First-principles data

## TlLi2KF6 (R3, no. 146)
r2SCAN shifted to the HSE06 gap results
onset of direct absorption at 1 per μm: 5.26 eV
calculated onset above band gap: 0.34 eV
onset of direct absorption at 10 per μm: 5.67 eV
direct absorption at 589 nm: 0.00 per μm
efficiency of an ideal solar cell 0.5 μm thick by direct absorption: 0.0 %

## RaC2O4·H2O (C2/m, no. 12)
r2SCAN shifted to the HSE06 gap results
onset of direct absorption at 1 per μm: 5.20 eV
calculated onset above band gap: 0.29 eV
onset of direct absorption at 10 per μm: 6.57 eV
direct absorption at 589 nm: 0.00 per μm
efficiency of an ideal solar cell 0.5 μm thick by direct absorption: 0.0 %